Compound; Space group; Case; Theory; Remark; Result
K2HgPu3O12; P-1; -; DFT (r2SCAN); -; V/N 17.5 A^3/atom
TiP3TeO12; R3c; -; DFT (r2SCAN); -; "modulus of rigidity (G) 38.0 GPa; Young's modulus 98.5 GPa; Poisson coefficient 0.30; bulk modulus B 54.6 GPa; universal anisotropy factor A_U 4.4"
Ba3Sr3Sb2N2; P63/mmc; H interstitial; r2SCAN+rVV10 with HSE06 band edges; -; charge-state transition level (1+/1-) under the CBM 0.15 eV
Ga3AlN4; Cm; -; DFT (r2SCAN); -; "square root of the per-axis mean-square displacement (MSD) of Ga at 0 K 0.035 Å; square root of the per-axis mean-square displacement (MSD) of Al at 0 K 0.042 Å; square root of the per-axis mean-square displacement (MSD) of N at 0 K 0.048 Å"
V(SO4)2 (vanadium disulfate); C2/m; absolute temperature 300 K; r2SCAN+U+rVV10; -; median heat-carrier lifetime in the most thermally conductive direction 2.1 ps
YNiSb; F-43m; -; DFT (r2SCAN); -; polaronic electron mass 0.74 mₑ
Sr3Pt2Sn2; Pbcm; -; DFT (r2SCAN); -; "principal component of the electric field gradient at the platinum site 38.2 ×10²¹ V/m²; asymmetry parameter of the electric field gradient at Pt 0.34"
ZrMnIr2; P4/mmm; -; r2SCAN + SOC; -; "magnetic anisotropy constant K 2.76 MJ/m³; magnetocrystalline anisotropy (MCA) 1.1 meV per magnetic atom"
Ni3Sn-type La3Al; P63/mmc; -; DFT (r2SCAN); -; spectral extent of optical hyperbolicity 0.00 eV
Ba3Hf2O7; I4/mmm; substitutional Nb impurity at the Hf site; r2SCAN with HSE06 band edges; further charges may be stable; "charge-state transition level (1+/0) referenced to the VBM 4.08 eV; charge-state transition level (1+/0) under the CBM 1.11 eV; charge-state transition level (0/1-) under the CBM 0.53 eV; charge-state transition level (1-/2-) under the CBM 0.28 eV"
Ca2IrInN; P4/mmm; -; DFT (r2SCAN); -; "Ir quadrupolar coupling magnitude 768 MHz; highest ν_NQR(Ir) 384 MHz"
NaAuSn; Pnma; -; DFT (r2SCAN); -; "Au quadrupolar coupling magnitude 244 MHz; highest ν_NQR(Au) 123 MHz"